Simulation summary

r2SCAN+rVV10 gives a C atom (in C5MoO5; bonded to O and Mo, and to N of the surface; C-O 1.35 Å, C-Mo 2.46 Å, C-surface N 1.33 Å) of reacted Mo(CO)6 (split into C5MoO5 (on N and Si) and CO (on N and Si)) on pristine β-Si$_{3}$N$_{4}$(0001) (adsorbed at an areal density of 0.67/nm²) (remark: the surface is metastable, as it has a lower form; other products may be lower) a vertical distance above the highest heavy atom of the adsorbate-free surface of 0.8 Å. r2SCAN+rVV10 gives an F atom (bonded to Si of the surface; F-surface Si 1.61 Å) of reacted ClF3 (split into Cl (on Ge) and 3 × F (on Si)) on clean p(2×2)-reconstructed Si$_{0.5}$Ge$_{0.5}$(100) surface with asymmetric dimers (adsorbed at an areal density of 0.82/nm²) (remark: one random arrangement of the alloy; other products may be lower) a vertical distance above the highest heavy atom of the adsorbate-free surface of 1.0 Å. r2SCAN+rVV10 predicts that an F atom (in F3S, which has no bond to the surface; bonded to S; F-S 1.58 Å; one of 2 alike) of reacted SF6 (split into F3S (with no bond to the surface) and 3 × F (on Al)) on bare Al(111) (coverage 0.91 per nm²) (remark: other products may be lower) has a vertical distance above the highest heavy atom of the adsorbate-free surface of 3.2 Å. r2SCAN+rVV10 predicts that an O atom (bonded to C and Si, and to Ti of the surface; O-C 1.43 Å, O-Si 1.70 Å, O-surface Ti 2.21 Å) of intact adsorbed Si(OEt)4 on clean (100) surface of TiN (adsorbed at an areal density of 0.86/nm²) has a vertical distance above the highest heavy atom of the adsorbate-free surface of 2.1 Å. r2SCAN+rVV10 gives an F atom (bonded to C; F-C 1.35 Å; one of 2 alike) of intact adsorbed hexafluorobutadiene on bare, distorted (100) surface of cubic TaN (adsorbed at an areal density of 0.65/nm²) (remark: the thin slab distorts; the surface is metastable, as it has a lower form; at best metastable, as a reacted form is lower) a vertical distance above the highest heavy atom of the adsorbate-free surface of 2.4 Å. r2SCAN+rVV10 predicts that a C atom (bonded to O and 2 C, and to Ru of the surface; C-O 1.39 Å, C-C 1.46 to 1.51 Å, C-surface Ru 2.32 Å; one of 2 alike) of intact adsorbed Ru(acac)3 on pristine ruthenium (0001) substrate (adsorbed at an areal density of 0.63/nm²) (remark: partly dissociated, with a bond stretched by over 18%) has a vertical distance above the highest heavy atom of the adsorbate-free surface of 2.1 Å.